Task: estimate the a test of r2SCAN's magnetic order (no splitting calculated) result for KFeIrF₇ (Imma, No. 74).
Answer: mean altermagnetic splitting in HSE06 0.000 eV

Q: What does r²SCAN give for Li3BeBrF4 (R3m)?
A: The density is 2.46 g/cm³, the energy above competing phases is 69 meV/atom and the cohesive energy is 4.38 eV/atom.

Q: What does r²SCAN give for ScMgRuAu (F-43m)?
A: The density is 9.15 g/cm³, the cohesive energy is 4.37 eV/atom and the states at Fermi level is 0.23 per eV per atom.

Q: What does GGA-PBE give for U₂W₃Si₄ (P2₁/c, No. 14)?
A: The calculated band gap is 0.0 eV.

Q: What does GGA-PBE give for CALYO (I4mm, No. 107)?
A: The formation energy is -3.2 eV/atom.

Q: What does constrained RPA (on r2SCAN's bands without spin) give for K2TcCl6 (Fm-3m) (bands: r2scan)?
A: The repulsion U in the frontier d bands by constrained RPA is 3.5 eV, the Hund's coupling J in the frontier d bands by constrained RPA is 0.27 eV, the ratio U/W of the frontier d bands by constrained RPA is 6.23 and the ratio of the cost of moving an electron between two ions to its orbitals' spread by hopping is 7.26.

Q: What does HSE06 give for TaI3Br2 (P-1)?
A: The calculated least direct gap is 2.08 eV.

Task: estimate the r²SCAN result for CsNaMn₄P₄ (P3̄m1, No. 164).
Answer: volume 22 Å³/atom

Q: What does GGA-PBE give for RbFe₂S₃ (Cmcm, No. 63)?
A: The calculated band gap is 0.6 eV.

Task: estimate the r²SCAN result for AgMnF4 (P21/c).
Answer: volume 13 Å³/atom

Q: What does r²SCAN give for TlAsTeO₆ (P312, No. 149)?
A: The bulk modulus is 69 GPa.

Task: estimate the r2SCAN+U result for SrMn₂UO₆ (Fm3̄m, No. 225).
Answer: calculated band gap 0.3 eV

Task: estimate the r²SCAN result for B33 ZrNi (Cmcm).
Answer: bulk modulus 147 GPa

Q: What does r²SCAN give for LaNiAs (I4₁md, No. 109)?
A: The magnetic moment is 0.0 μB/atom.

Task: estimate the HSE06 result for SrIn₂Po₄ (Cccm, No. 66).
Answer: calculated least direct gap 1.40 eV

Task: estimate the HSEsol result for Au₃InCl₆ (R3̄, No. 148).
Answer: calculated least direct gap 3.75 eV, density 5.06 g/cm³ and energy above competing phases 47 meV/atom